First-principles data

* PbSi5N8 [R-3m]: PBE polycrystalline shear modulus in the Voigt-Reuss-Hill approximation 179.5 GPa, aggregate Young's modulus Y (VRH) 427.1 GPa, elastic tensor component C11 509.8 GPa, elastic tensor component C12 123.8 GPa, elastic tensor component C13 85.91 GPa
* Ba2MnCoO6 [P4/mmm]: SevenNet-0 (machine-learned potential) polycrystalline shear modulus in the Voigt-Reuss-Hill approximation 52.59 GPa, aggregate Young's modulus Y (VRH) 136.9 GPa, elastic tensor component C11 150.9 GPa, elastic tensor component C12 96.71 GPa, elastic tensor component C13 91.54 GPa, elastic tensor component C33 172.1 GPa
* Mn3HgS3Se [Pm]: PET-OMat-S+D3(BJ) (machine-learned potential) polycrystalline shear modulus in the Voigt-Reuss-Hill approximation 14.37 GPa, aggregate Young's modulus Y (VRH) 39.76 GPa, Poisson's ratio (Voigt–Reuss–Hill average) 0.384, longitudinal acoustic velocity (polycrystalline average) 3.967 km/s, S-wave velocity of the polycrystalline material 1.723 km/s, Debye temperature from elastic constants 203.2 K
* Ti3Sr2BaO9 [P-3m1]: rigid-ion Morse (force field) polycrystalline shear modulus in the Voigt-Reuss-Hill approximation 92.46 GPa, aggregate Young's modulus Y (VRH) 234.1 GPa, elastic tensor component C11 313.5 GPa, elastic tensor component C12 104.8 GPa, elastic tensor component C13 81.65 GPa, elastic tensor component C33 334.9 GPa
* NiCu3 [Pm-3m]: PBEsol (remark: doubtful) polycrystalline shear modulus in the Voigt-Reuss-Hill approximation 59.91 GPa, aggregate Young's modulus Y (VRH) 161.9 GPa, elastic tensor component C11 219.1 GPa, elastic tensor component C12 162.5 GPa, Poisson's ratio (Voigt–Reuss–Hill average) 0.351, longitudinal acoustic velocity (polycrystalline average) 5.282 km/s
* AlGaSb2 [P-4m2]: MACE-MPA-0+D3(BJ) (machine-learned potential) polycrystalline shear modulus in the Voigt-Reuss-Hill approximation 26.13 GPa, aggregate Young's modulus Y (VRH) 68.18 GPa, elastic tensor component C11 101.2 GPa, elastic tensor component C12 26.39 GPa, elastic tensor component C13 47.32 GPa, elastic tensor component C33 78.41 GPa
* GeSn3 [P-4m2]: GFN1-xTB (tight binding) polycrystalline shear modulus in the Voigt-Reuss-Hill approximation 19.10 GPa, aggregate Young's modulus Y (VRH) 51.98 GPa, elastic tensor component C11 91.22 GPa, elastic tensor component C12 43.55 GPa, elastic tensor component C13 53.24 GPa, elastic tensor component C33 77.82 GPa
* In4NSb3 [P-4m2]: PET-MAD-S 1.6 (machine-learned potential) polycrystalline shear modulus in the Voigt-Reuss-Hill approximation 21.66 GPa, aggregate Young's modulus Y (VRH) 57.47 GPa, elastic tensor component C11 86.14 GPa, elastic tensor component C12 36.33 GPa, elastic tensor component C13 44.82 GPa, elastic tensor component C33 73.50 GPa